Relaxed structures from a DFT study of Mg on B's site next to Si on B's site in BN (F-43m)

They can include metastable forms and reference structures, such as a clean host or a free molecule. Learned potentials proposed many of the starting structures, and made any amorphous part.

A periodic cell (B126MgN128Si, charge +1, net moment 1 μB), relaxed in HSE06:
256
Lattice="-7.1926 7.1926 7.1926 7.1926 -7.1926 7.1926 7.1926 7.1926 -7.1926" pbc="T T T"
N 6.291 8.091 -6.291
N 6.292 6.299 -4.499
N 4.493 8.095 -4.493
B 5.392 5.393 -3.598
B 9.029 5.351 -3.565
B 5.368 9.001 -3.587
B 7.142 7.189 -3.546
N 6.297 4.5 -2.702
N 9.896 4.456 -2.659
N 4.493 6.295 -2.697
N 2.697 8.09 -2.697
N 6.256 8.109 -2.661
N 4.485 9.894 -2.692
B 3.598 1.844 -1.844
B 10.789 1.791 -1.792
B 5.401 3.61 -1.805
B 8.996 3.581 -1.783
B 3.594 5.4 -1.802
B 7.193 5.393 -1.796
B 1.798 7.192 -1.796
B 5.374 7.185 -1.779
B 3.588 8.987 -1.794
N 8.093 0.899 -0.898
N 2.697 2.736 -0.932
N 6.314 2.717 -0.905
N 9.89 2.687 -0.888
N 4.5 4.505 -0.905
N 8.097 4.5 -0.898
N 2.697 6.294 -0.898
N 6.293 6.295 -0.898
N 0.899 8.09 -0.899
N 4.487 8.092 -0.892
N 2.694 9.884 -0.901
Si 3.606 0.011 -0.011
B 7.202 0.002 0.001
B 10.789 0 0.001
B 5.439 1.844 -0.002
B 8.993 1.795 0.005
B 12.582 1.798 -0.005
B 1.785 1.865 -0.031
B 3.604 3.618 -0.008
B 7.205 3.61 0
B 10.787 3.594 0.002
B 1.797 5.399 0
B 5.397 5.4 0.001
B 0.002 7.192 0.004
B 3.591 7.191 0.005
B 1.795 8.986 0.001
B 5.389 8.987 0.007
B 3.591 10.778 0.004
B 1.728 12.515 -0.029
N 0.75 13.338 0.748
N 8.093 -0.898 0.901
N 6.299 0.902 0.899
N 9.89 0.897 0.901
N 2.742 1.113 0.853
N 0.879 2.724 0.901
N 4.528 2.736 0.898
N 8.094 2.699 0.899
N 11.686 2.698 0.899
N 2.696 4.5 0.899
N 6.303 4.507 0.899
N 0.9 6.294 0.901
N 4.494 6.294 0.899
N 2.696 8.09 0.9
N 6.293 8.09 0.899
N 0.894 9.882 0.896
N 4.496 9.884 0.902
N 2.693 11.675 0.903
N 4.564 -0.971 0.973
B 7.204 -1.802 1.804
B 10.789 -1.795 1.796
B 5.432 0.001 1.837
B 8.993 0.001 1.799
B 12.581 0.001 1.798
B 7.2 1.803 1.802
B 10.785 1.798 1.796
B -0.053 1.853 1.788
B 3.626 1.865 1.81
B 1.793 3.615 1.803
B 5.412 3.617 1.799
B 8.991 3.597 1.796
B -0.003 5.401 1.797
B 3.596 5.399 1.799
B 7.195 5.4 1.796
B 1.799 7.193 1.797
B 5.391 7.192 1.797
B -0.001 8.987 1.795
B 3.595 8.986 1.801
B 1.795 10.777 1.801
B -0.033 12.544 1.759
Mg 1.707 -0.01 1.889
N 8.095 -2.698 2.698
N 6.311 -0.904 2.714
N 9.89 -0.896 2.695
N 4.501 0.898 2.7
N 8.094 0.897 2.696
N -0.939 2.737 2.713
N 2.694 2.724 2.716
N 6.296 2.699 2.696
N 9.889 2.694 2.692
N 0.893 4.503 2.702
N 4.495 4.501 2.697
N 8.09 4.495 2.693
N -0.9 6.295 2.695
N 2.695 6.294 2.696
N 6.289 6.295 2.692
N 0.903 8.09 2.692
N 4.494 8.09 2.697
N -0.9 9.888 2.693
N 2.699 9.882 2.701
N 0.902 11.682 2.693
N 2.847 -1.047 2.846
N 0.687 1.124 2.908
B 10.788 -3.583 3.583
B 5.412 -1.814 3.616
B 8.992 -1.792 3.593
B 3.635 -0.04 3.63
B 7.202 -0.001 3.606
B 10.785 0.001 3.597
B 5.399 1.799 3.601
B 8.99 1.792 3.591
B 1.807 1.853 3.649
B -0.011 3.623 3.607
B 3.601 3.613 3.608
B 7.191 3.592 3.591
B 10.781 3.591 3.586
B -1.8 5.398 3.589
B 1.799 5.401 3.599
B 5.389 5.397 3.592
B 8.984 5.391 3.585
B 0.011 7.194 3.584
B 3.592 7.192 3.593
B 7.182 7.192 3.586
B -1.793 8.995 3.583
B 1.8 8.987 3.596
B 5.397 8.983 3.598
B 0.003 10.788 3.592
B 3.606 10.762 3.615
N 6.304 -2.705 4.504
N 9.889 -2.685 4.485
N 0.901 -0.894 4.496
N 4.533 -0.907 4.534
N 8.096 -0.898 4.499
N 2.694 0.898 4.497
N 6.297 0.896 4.497
N 0.882 2.737 4.535
N 4.493 2.696 4.495
N 8.089 2.683 4.483
N -0.906 4.506 4.502
N 2.696 4.504 4.502
N 6.284 4.488 4.484
N 9.885 4.479 4.477
N -2.698 6.294 4.49
N 0.9 6.295 4.496
N 4.484 6.294 4.486
N 8.074 6.289 4.477
N -0.879 8.093 4.474
N 2.696 8.09 4.497
N 6.291 8.089 4.491
N -2.692 9.91 4.474
N 0.903 9.888 4.495
N 4.501 9.875 4.506
B 5.396 -3.602 5.399
B 8.989 -3.575 5.376
B 3.606 -1.809 5.409
B 7.196 -1.796 5.399
B 1.798 0.001 5.4
B 5.409 -0.004 5.41
B -0.01 1.808 5.42
B 3.6 1.798 5.398
B 7.191 1.791 5.392
B -1.801 3.595 5.396
B 1.807 3.618 5.416
B 5.389 3.591 5.392
B 8.98 3.57 5.377
B -3.6 5.358 5.358
B 0.007 5.398 5.396
B 3.594 5.399 5.395
B 7.172 5.379 5.376
B -1.755 7.197 5.35
B 1.801 7.194 5.395
B 5.378 7.188 5.379
B 0.013 8.995 5.388
N -4.57 6.221 6.224
N -2.609 8.163 6.205
N 6.293 -4.496 6.295
N 4.499 -2.703 6.303
N 8.091 -2.691 6.293
N 2.698 -0.899 6.294
N 6.302 -0.898 6.304
N 0.896 0.902 6.296
N 4.493 0.896 6.295
N -0.905 2.702 6.303
N 2.696 2.698 6.295
N 6.282 2.682 6.287
N 8.068 4.441 6.254
N -2.7 4.492 6.295
N 0.9 4.503 6.302
N 4.486 4.49 6.289
N -0.895 6.294 6.293
N 2.697 6.296 6.296
N 6.254 6.286 6.255
N 4.493 8.089 6.295
B 7.18 -3.58 7.187
B 1.799 -1.795 7.192
B 5.393 -1.793 7.194
B -0.001 0.001 7.195
B 3.595 0 7.192
B 1.799 1.798 7.195
B 5.388 1.791 7.192
B 0.01 3.591 7.2
B 3.594 3.594 7.194
B 7.173 3.569 7.182
B -1.762 5.358 7.195
B 1.802 5.4 7.198
B 5.379 5.383 7.182
B 7.158 7.153 7.153
N 2.696 -2.696 8.091
N 6.286 -2.689 8.092
N 0.9 -0.896 8.091
N 4.492 -0.897 8.091
N 2.694 0.897 8.091
N 6.291 0.897 8.092
N 0.903 2.694 8.092
N 4.484 2.687 8.091
N -0.882 4.479 8.096
N 2.697 4.497 8.092
N 6.254 4.456 8.084
N 4.494 6.294 8.09
B 5.372 -3.575 8.981
B 3.59 -1.793 8.986
B 1.796 0.001 8.988
B 5.393 0.001 8.987
B 0.004 1.792 8.991
B 3.591 1.795 8.987
B -1.781 3.57 9
B 1.8 3.597 8.99
B 5.378 3.581 8.985
B -3.568 5.322 9.061
N 4.486 -2.69 9.888
N 2.694 -0.898 9.888
N 0.9 0.897 9.887
N 4.494 0.899 9.888
N -0.888 2.683 9.891
N 2.696 2.699 9.887
N -2.659 4.441 9.912
N 4.493 4.5 9.884
B 3.594 0.002 10.779
B 1.794 1.803 10.781
B 0.004 3.592 10.789
N 2.696 0.902 11.682
N 0.9 2.699 11.685
B 1.759 0.001 12.549
B -0.005 1.799 12.581
N 0.896 0.898 13.48

A periodic cell (B126MgN128Si), relaxed in HSE06:
256
Lattice="-7.1926 7.1926 7.1926 7.1926 -7.1926 7.1926 7.1926 7.1926 -7.1926" pbc="T T T"
B 7.237 5.429 -5.43
B 5.402 7.188 -5.388
N 8.266 4.661 -4.661
N 6.298 6.295 -4.49
N 4.499 8.093 -4.488
Mg 7.169 3.659 -3.659
B 5.36 5.427 -3.559
B 7.192 7.191 -3.596
B 3.595 10.787 -3.594
N 4.48 2.701 -2.701
N 4.454 6.333 -2.689
N 8.087 6.296 -2.701
N 8.308 2.633 -2.633
N 6.135 4.643 -2.538
B 3.586 1.804 -1.804
Si 7.203 1.781 -1.781
B 10.812 1.789 -1.789
B 9.059 3.608 -1.775
B 5.319 3.672 -1.768
B 3.569 5.416 -1.787
B 7.153 5.429 -1.768
B 5.382 7.209 -1.787
B 3.59 8.996 -1.796
N 4.492 0.902 -0.902
N 11.7 0.891 -0.892
N 2.691 2.701 -0.898
N 9.931 2.694 -0.863
N 4.436 4.519 -0.856
N 8.089 4.497 -0.894
N 2.68 6.306 -0.892
N 6.284 6.333 -0.859
N 4.487 8.103 -0.892
N 2.696 9.892 -0.901
N 0.901 11.69 -0.902
N 8.163 0.804 -0.804
N 6.22 2.77 -0.828
B 3.593 0.002 -0.002
B 7.197 -0.047 0.046
B 10.806 -0.01 0.01
B 1.796 1.803 -0.004
B 5.357 1.801 0.036
B 9.038 1.794 0.046
B 3.568 3.607 0.018
B 7.193 3.636 0.035
B 1.789 5.397 0.003
B 5.377 5.417 0.018
B 3.587 7.202 0.005
B 1.792 8.996 0.002
B -0.001 10.788 0.001
N 0.907 -0.857 0.857
N 4.506 -0.892 0.892
N 8.093 -0.923 0.923
N 11.695 -0.906 0.905
N -0.896 0.9 0.9
N 2.702 0.91 0.893
N 6.295 0.899 0.904
N 9.911 0.892 0.922
N 0.897 2.697 0.899
N 4.478 2.702 0.917
N 8.095 2.697 0.905
N 2.681 4.498 0.913
N 6.288 4.513 0.917
N 9.89 4.493 0.902
N 0.895 6.29 0.897
N 4.485 6.304 0.912
N 8.087 6.295 0.902
N 2.694 8.096 0.901
N 0.895 9.893 0.897
N -0.894 11.683 0.898
B 3.611 -1.787 1.787
B 7.192 -1.811 1.811
B 10.792 -1.804 1.803
B 1.808 0.015 1.788
B 5.395 0.001 1.804
B 8.996 -0.007 1.813
B 0.001 1.797 1.799
B 3.59 1.803 1.807
B 7.194 1.799 1.807
B 10.804 1.797 1.813
B -1.792 3.593 1.802
B 1.791 3.595 1.803
B 5.39 3.602 1.809
B 8.995 3.6 1.806
B -0.002 5.385 1.788
B 3.59 5.396 1.804
B 7.191 5.404 1.808
B 1.797 7.191 1.795
B 5.394 7.199 1.804
B -0.04 8.961 1.763
B 3.605 8.995 1.791
B 1.836 10.829 1.759
N -1.057 9.73 2.55
N 4.502 -2.693 2.693
N 8.089 -2.703 2.702
N 11.682 -2.701 2.701
N 2.741 -0.855 2.689
N 6.294 -0.9 2.699
N 9.888 -0.9 2.702
N 0.901 0.902 2.695
N 4.506 0.911 2.698
N 8.091 0.899 2.699
N -0.897 2.697 2.7
N 2.692 2.697 2.702
N 6.295 2.7 2.699
N 9.891 2.698 2.7
N 0.896 4.493 2.699
N 4.494 4.496 2.701
N 8.089 4.494 2.7
N -0.905 6.275 2.679
N 2.698 6.291 2.7
N 6.294 6.297 2.702
N 0.897 8.086 2.695
N 4.501 8.091 2.699
N 2.722 9.894 2.681
B -1.874 8.96 3.521
B 3.607 -3.592 3.592
B 7.191 -3.598 3.598
B 10.779 -3.592 3.592
B 1.836 -1.76 3.556
B 5.396 -1.798 3.596
B 8.987 -1.798 3.599
B 3.612 0.017 3.592
B 7.191 0 3.599
B 10.774 0.016 3.604
B -1.797 1.797 3.6
B 1.795 1.797 3.597
B 5.398 1.802 3.598
B 8.986 1.803 3.601
B 0 3.593 3.596
B 3.595 3.594 3.598
B 7.193 3.597 3.599
B -1.803 5.384 3.59
B 1.802 5.387 3.593
B 5.4 5.39 3.6
B 8.983 5.389 3.597
B 0.001 7.157 3.557
B 3.618 7.175 3.597
B 1.866 8.967 3.584
N -0.973 8.02 4.422
N 4.501 -4.498 4.498
N 8.09 -4.494 4.493
N 2.722 -2.682 4.491
N 6.294 -2.7 4.494
N 9.881 -2.692 4.498
N 4.503 -0.894 4.493
N 8.088 -0.898 4.495
N -0.902 0.902 4.499
N 2.696 0.901 4.493
N 6.294 0.9 4.494
N 9.877 0.911 4.497
N -2.698 2.698 4.496
N 0.895 2.697 4.493
N 4.495 2.697 4.494
N 8.088 2.699 4.496
N -0.898 4.494 4.492
N 2.698 4.492 4.495
N 6.296 4.492 4.496
N 9.885 4.491 4.495
N -2.715 6.276 4.49
N 0.902 6.287 4.496
N 4.508 6.281 4.496
N 8.09 6.293 4.495
N 2.738 8.056 4.498
B 7.193 -5.391 5.39
B 5.397 -3.598 5.395
B 8.986 -3.593 5.394
B 3.605 -1.792 5.39
B 7.19 -1.802 5.39
B 1.792 -0.003 5.389
B 5.395 -0.003 5.389
B 8.981 0.008 5.396
B -0.003 1.797 5.394
B 3.59 1.796 5.389
B 7.19 1.799 5.395
B -1.795 3.595 5.39
B 1.794 3.592 5.389
B 5.396 3.592 5.395
B 8.988 3.596 5.396
B -3.602 5.385 5.389
B 0.001 5.385 5.393
B 3.611 5.379 5.395
B 7.194 5.393 5.396
B 1.845 7.147 5.398
B -1.836 7.157 5.391
B 5.403 7.186 5.396
N 8.091 -6.282 6.282
N 6.295 -4.496 6.293
N 4.501 -2.699 6.294
N 8.089 -2.698 6.293
N 2.694 -0.902 6.289
N 6.293 -0.91 6.282
N 0.894 0.901 6.292
N 4.487 0.892 6.282
N 8.086 0.9 6.292
N -0.898 2.698 6.292
N 2.685 2.696 6.281
N 6.29 2.693 6.29
N -2.687 4.494 6.281
N 0.899 4.493 6.293
N 4.499 4.488 6.292
N -4.491 6.299 6.282
N -0.898 6.288 6.294
N 2.718 6.27 6.301
N 6.297 6.293 6.292
B 7.198 -7.177 7.177
B 5.403 -5.397 7.199
B 3.618 -3.598 7.21
B 7.192 -3.599 7.191
B 1.797 -1.795 7.194
B 5.394 -1.804 7.186
B -0.007 0.016 7.207
B 3.587 -0.005 7.183
B 7.185 -0.014 7.176
B -1.798 1.803 7.195
B 1.789 1.796 7.184
B 5.382 1.787 7.176
B -3.581 3.6 7.176
B -0.001 3.593 7.192
B 3.582 3.588 7.177
B -5.385 5.405 7.177
B -1.798 5.389 7.192
B 1.803 5.38 7.2
B 5.402 5.387 7.197
N -4.452 4.504 8.047
N 4.508 -4.497 8.104
N 6.294 -2.703 8.088
N 4.485 -0.912 8.081
N -0.9 0.91 8.102
N 2.68 0.892 8.079
N 6.284 0.859 8.052
N -2.69 2.7 8.086
N 0.896 2.697 8.09
N 4.454 2.688 8.052
N -0.898 4.494 8.092
N 2.695 4.49 8.092
B 3.59 -1.804 8.989
B 1.789 -0.004 8.988
B 5.377 -0.018 8.968
B -0.003 1.802 8.995
B 3.569 1.787 8.969
B -1.797 3.596 8.99
B 1.795 3.593 8.99
B 5.36 3.559 8.958
N 4.493 -2.701 9.889
N 2.681 -0.913 9.887
N 0.896 0.899 9.89
N 4.436 0.855 9.867
N -0.899 2.699 9.892
N 2.689 2.694 9.885
B -0.001 0.001 10.791
B 3.568 -0.019 10.778
B -1.795 1.797 10.79
B 1.793 1.799 10.786
N -0.898 0.899 11.689
N 2.691 0.898 11.684
B 1.796 0.004 12.582

A periodic cell (B126MgN128Si, charge +1, net moment 1 μB), relaxed in DD-r2SCAN (22.4% exact exchange):
256
Lattice="-7.1836 7.1836 7.1836 7.1836 -7.1836 7.1836 7.1836 7.1836 -7.1836" pbc="T T T"
N 6.283 8.081 -6.283
N 6.285 6.291 -4.492
N 4.487 8.085 -4.487
B 9.018 5.345 -3.561
B 5.384 5.386 -3.593
B 5.359 8.99 -3.582
B 7.129 7.175 -3.537
N 4.494 2.714 -2.714
N 6.289 4.495 -2.698
N 9.883 4.451 -2.656
N 4.487 6.288 -2.693
N 2.693 8.081 -2.693
N 6.25 8.098 -2.659
N 4.479 9.882 -2.689
B 3.593 1.841 -1.841
B 7.196 1.8 -1.802
B 10.775 1.789 -1.79
B 5.393 3.605 -1.802
B 8.985 3.577 -1.781
B 3.589 5.393 -1.799
B 7.184 5.386 -1.793
B 1.796 7.184 -1.793
B 5.367 7.177 -1.776
B 3.583 8.977 -1.791
N 8.083 0.899 -0.897
N 11.671 0.895 -0.896
N 2.693 2.733 -0.93
N 6.305 2.714 -0.903
N 9.877 2.684 -0.887
N 4.494 4.5 -0.903
N 8.086 4.494 -0.896
N 2.693 6.287 -0.897
N 6.284 6.288 -0.896
N 0.897 8.08 -0.897
N 4.482 8.082 -0.891
N 2.69 9.872 -0.899
Si 3.6 0.011 -0.009
B 7.192 0.003 0.002
B 10.775 0.001 0.001
B 5.432 1.841 -0.002
B 8.982 1.794 0.005
B 12.566 1.797 -0.005
B 1.783 1.862 -0.029
B 3.599 3.614 -0.008
B 7.195 3.605 0.001
B 10.773 3.59 0.002
B 1.794 5.393 0
B 5.39 5.393 0.002
B 0.002 7.184 0.004
B 3.586 7.183 0.005
B 1.792 8.975 0.001
B 5.382 8.977 0.008
B 3.586 10.765 0.005
B 1.724 12.501 -0.027
N 0.752 13.324 0.751
N 8.083 -0.896 0.901
N 11.672 -0.897 0.897
N 6.291 0.901 0.899
N 9.877 0.896 0.9
N 2.736 1.107 0.854
N 0.878 2.721 0.9
N 4.521 2.733 0.898
N 8.083 2.696 0.899
N 11.67 2.695 0.899
N 2.693 4.494 0.898
N 6.295 4.502 0.898
N 0.898 6.287 0.9
N 4.488 6.287 0.898
N 2.692 8.08 0.899
N 6.284 8.081 0.898
N 0.893 9.87 0.896
N 4.49 9.872 0.901
N 2.689 11.661 0.902
N 4.556 -0.967 0.97
B 7.194 -1.799 1.802
B 10.775 -1.793 1.794
B 5.425 0.001 1.835
B 8.981 0.002 1.797
B 12.564 0.002 1.796
B 7.191 1.801 1.8
B 10.771 1.796 1.794
B -0.057 1.855 1.782
B 3.62 1.862 1.808
B 1.79 3.612 1.801
B 5.404 3.613 1.797
B 8.979 3.593 1.794
B -0.004 5.395 1.795
B 3.591 5.393 1.797
B 7.186 5.394 1.794
B 1.796 7.184 1.795
B 5.384 7.184 1.796
B -0.001 8.977 1.793
B 3.59 8.975 1.799
B 1.792 10.764 1.799
B -0.032 12.529 1.756
B 3.618 -1.867 1.867
Mg 1.699 -0.006 1.892
N 8.085 -2.694 2.695
N 11.671 -2.689 2.689
N 6.303 -0.902 2.711
N 9.877 -0.894 2.692
N 4.495 0.897 2.697
N 8.083 0.896 2.693
N -0.937 2.733 2.709
N 2.691 2.721 2.713
N 6.288 2.696 2.693
N 9.876 2.691 2.689
N 0.892 4.498 2.699
N 4.49 4.496 2.694
N 8.08 4.489 2.69
N -0.899 6.288 2.692
N 2.691 6.287 2.693
N 6.281 6.287 2.689
N 0.901 8.08 2.69
N 4.488 8.08 2.694
N -0.899 9.876 2.69
N 2.695 9.87 2.698
N 0.901 11.667 2.69
N 2.84 -1.043 2.839
N 0.683 1.128 2.908
B 10.774 -3.578 3.579
B 5.405 -1.811 3.612
B 8.981 -1.79 3.589
B 3.629 -0.041 3.625
B 7.193 0 3.602
B 10.771 0.001 3.593
B 5.392 1.797 3.597
B 8.978 1.791 3.587
B 1.809 1.855 3.648
B -0.012 3.62 3.603
B 3.597 3.61 3.604
B 7.182 3.588 3.587
B 10.767 3.588 3.582
B -1.798 5.392 3.585
B 1.796 5.395 3.595
B 5.382 5.391 3.588
B 8.973 5.385 3.581
B 0.011 7.186 3.58
B 3.587 7.184 3.589
B 7.173 7.183 3.582
B -1.791 8.984 3.578
B 1.798 8.976 3.592
B 5.39 8.972 3.593
B 3.602 10.749 3.611
B 0.003 10.774 3.588
N 8.082 -4.488 4.487
N 6.296 -2.701 4.499
N 9.876 -2.682 4.48
N 0.9 -0.893 4.49
N 4.526 -0.905 4.528
N 8.085 -0.896 4.493
N 2.69 0.898 4.491
N 6.288 0.896 4.492
N 0.882 2.733 4.528
N 4.487 2.694 4.49
N 8.079 2.681 4.478
N -0.905 4.5 4.496
N 2.693 4.499 4.497
N 6.276 4.483 4.479
N 9.873 4.474 4.473
N -2.695 6.287 4.485
N 0.899 6.288 4.49
N 4.479 6.287 4.481
N 8.064 6.282 4.472
N -0.879 8.083 4.47
N 2.693 8.08 4.492
N 6.283 8.079 4.486
N 0.901 9.876 4.49
N 4.495 9.863 4.501
B -1.753 7.188 5.344
B 5.389 -3.597 5.392
B 8.978 -3.571 5.37
B 3.601 -1.807 5.403
B 7.187 -1.793 5.392
B 1.795 0.002 5.394
B 5.402 -0.004 5.403
B -0.011 1.807 5.415
B 3.596 1.797 5.393
B 7.181 1.789 5.385
B -1.799 3.591 5.39
B 1.804 3.614 5.41
B 5.382 3.587 5.386
B 8.969 3.566 5.371
B -3.596 5.351 5.352
B 0.006 5.392 5.389
B 3.589 5.393 5.389
B 7.163 5.372 5.369
B 1.798 7.185 5.389
B 5.371 7.179 5.373
N 8.059 4.437 6.248
N -4.563 6.216 6.219
N 6.247 6.279 6.248
N -2.609 8.151 6.2
N 6.285 -4.49 6.287
N 4.493 -2.699 6.295
N 8.08 -2.687 6.285
N 2.694 -0.897 6.286
N 6.294 -0.897 6.296
N 0.895 0.901 6.288
N 4.487 0.895 6.287
N -0.903 2.698 6.295
N 2.692 2.695 6.288
N 6.274 2.679 6.28
N -2.696 4.487 6.287
N 0.899 4.498 6.294
N 4.48 4.485 6.281
N -0.894 6.287 6.286
N 2.694 6.288 6.289
B 7.15 7.143 7.145
B 7.171 -3.574 7.178
B 1.797 -1.793 7.184
B 5.386 -1.791 7.185
B -0.002 0.001 7.187
B 3.59 0.001 7.183
B 1.797 1.796 7.187
B 5.381 1.789 7.183
B 0.009 3.588 7.191
B 3.589 3.59 7.185
B 7.164 3.565 7.173
B -1.761 5.352 7.187
B 1.799 5.394 7.189
B 5.372 5.377 7.174
N 2.692 -2.692 8.081
N 6.278 -2.685 8.082
N 0.899 -0.894 8.081
N 4.486 -0.895 8.081
N 2.691 0.896 8.081
N 6.283 0.896 8.082
N 0.902 2.691 8.082
N 4.478 2.684 8.081
N -0.882 4.474 8.086
N 2.694 4.492 8.082
N 6.247 4.451 8.075
B 5.365 -3.57 8.97
B 3.585 -1.79 8.975
B 1.794 0.002 8.977
B 5.386 0.002 8.976
B 0.004 1.791 8.98
B 3.586 1.794 8.976
B -1.78 3.566 8.99
B 1.797 3.593 8.979
B 5.372 3.577 8.973
N 4.481 -2.686 9.876
N 2.69 -0.896 9.876
N 0.898 0.896 9.875
N 4.488 0.899 9.876
N -0.887 2.681 9.879
N 2.692 2.696 9.875
N -2.657 4.437 9.9
B 3.589 0.003 10.766
B 1.791 1.801 10.767
B 0.004 3.588 10.776
N 2.692 0.901 11.667
B 1.756 0.001 12.533
B -0.006 1.797 12.566
N 0.895 0.897 13.463
